Simulation summary

| Compound | Symmetry | Method | Result |
|---|---|---|---|
| monoclinic C15H14FNO4 | Pc, monoclinic | r2SCAN+rVV10 | mean Bader charge (C) 0.38 e; mean Bader charge (H) 0.07 e; mean Bader charge (O) -1.20 e; mean Bader charge (N) -1.29 e; mean Bader charge (F) -0.69 e |
| LaScAl6 | P-6m2 | r2SCAN | mean Bader charge (La) 1.01 e; mean Bader charge (Sc) 1.43 e; mean Bader charge (Al) -0.41 e |
| monoclinic AlNb2Te4 | P2_1/c, monoclinic | r2SCAN+rVV10 | mean Bader charge (Al) 1.16 e; mean Bader charge (Nb) 0.97 e; mean Bader charge (Te) -0.77 e |
| rhombohedral Pb2AsI | R-3m, rhombohedral | r2SCAN+rVV10 | mean Bader charge (Pb) 0.77 e; mean Bader charge (As) -0.97 e; mean Bader charge (I) -0.56 e |
| C12H34B12N4 | P-1 | r2SCAN+rVV10 | mean Bader charge (C) 0.42 e; mean Bader charge (H) -0.17 e; mean Bader charge (B) 0.50 e; mean Bader charge (N) -1.34 e |
| orthorhombic MgAu2Al3 | Pmc2_1, orthorhombic | r2SCAN | mean Bader charge (Mg) 1.61 e; mean Bader charge (Au) -3.16 e; mean Bader charge (Al) 1.57 e |
| tetragonal Ti3Si2 | P4/mbm, tetragonal | r2SCAN | mean Bader charge (Ti) 1.10 e; mean Bader charge (Si) -1.65 e |
| orthorhombic TaFeSi2 | Immm, orthorhombic | r2SCAN | mean Bader charge (Ta) 1.14 e; mean Bader charge (Fe) -0.45 e; mean Bader charge (Si) -0.34 e |
| HfZr5Zn6 | Cmmm | r2SCAN | mean Bader charge (Hf) 1.05 e; mean Bader charge (Zr) 1.10 e; mean Bader charge (Zn) -1.09 e |
| triclinic NbCl4F | P-1, triclinic | r2SCAN+rVV10 | mean Bader charge (Nb) 2.58 e; mean Bader charge (Cl) -0.46 e; mean Bader charge (F) -0.73 e |
| orthorhombic Hg5O4Br2 | Ibam, orthorhombic | r2SCAN | mean Bader charge (Hg) 0.96 e; mean Bader charge (O) -0.93 e; mean Bader charge (Br) -0.54 e |
| cubic CaLa3S4 | Pm-3m, cubic | r2SCAN+rVV10 | mean Bader charge (Ca) 1.46 e; mean Bader charge (La) 1.60 e; mean Bader charge (S) -1.57 e |